First-principles data

4H-SiC [P63mc], Co on Si's site, 4H polytype, charge 0, spin 1/2, on the hexagonal site of Si, about Cs symmetry, nucleus: C with 4 Si at 1.87 to 1.89 Å, 4.76 Å from the atom with the most spin; DFT-HSE06 (remark: may be spin-contaminated); ¹³C Fermi contact term a 5.92 MHz; ¹³C anisotropic hyperfine parameter b (A∥ = a + 2b) 0.86 MHz; Voronoi spin population of the atom 0.007 electrons; net s-electron spin within the atom's projector augmented-wave sphere 0.001 electrons; p-projected spin magnetization within the atom's PAW sphere 0.003 electrons
cubic diamond (C), lattice vacancy adjacent to a substitutional nitrogen impurity, charge -1, spin 1, about C3v symmetry, nucleus: C with 4 C at 1.49 to 1.55 Å, 1.49 Å from the atom with the most spin, mean of 3 alike; PBEsol on HSE06 geometries; ¹³C Fermi contact term a -7.55 MHz; ¹³C anisotropic hyperfine parameter b (A∥ = a + 2b) 0.69 MHz; Voronoi spin population of the atom 0.000 electrons